Computed values

According to GGA-PBEsol, CsRbMgCrH6 (P3m1) (spins ferromagnetic) has a theoretical bandgap of 0.17 eV.

According to r²SCAN-L, Pd3TeSe5 (R3) has a theoretical bandgap of 0.00 eV.

According to HSE, Cs4ZnCdSb2H2 (Pm) (+1% uniaxial strain along [001]) has a theoretical bandgap of 1.87 eV.

At the HSE level, ordered Hf0.5Ti0.5SnS4 (#12) (+3.6% biaxial strain parallel to (001), zero out-of-plane strain) shows a theoretical bandgap of 0.73 eV.

At the LDA level, NbSnS4 (P2/m) shows a theoretical bandgap of 0.00 eV.

At the HSE level, Pd2BiTe (P-6m2) (+1.2% uniaxial strain along [1-100]) shows a theoretical bandgap of 0.00 eV.

At the PBEsol+DMFT level, La2MnAlO6 (R-3) shows a theoretical bandgap of 0.99 eV.

At the GGA-PBEsol level, Ag4In3 (I4/mmm) (at 10 GPa) shows a theoretical bandgap of 0.00 eV.

According to DSH, tetragonal strontium molybdate(VI) (external pressure of 4 GPa) has a theoretical bandgap of 6.87 eV.

At the HSE level, Ga7N2As3Sb2 (R3m) (at 2 GPa) shows a theoretical bandgap of 0.00 eV.

At the HSE level, Pb4SrTe2Se3 (#8) (constrained to the CaPb4Te2Se3 lattice) shows a theoretical bandgap of 1.49 eV.

According to vdW-DF-cx, NbCrB2 (Amm2) has a theoretical bandgap of 0.00 eV.

According to HSE, SnCa3F2 (#63) (external pressure of 0.5 GPa) has a theoretical bandgap of 1.49 eV.

According to HSEsol, In2Al2BaO7 (#176) (external pressure of 4.5 GPa) has a theoretical bandgap of 4.97 eV.

According to MGGAC, carbon dioxide (#136) has a theoretical bandgap of 7.90 eV.

At the MS2 level, K2TaBr6 (Fm-3m) (-1.5% biaxial strain in the (001) plane) shows a theoretical bandgap of 0.00 eV.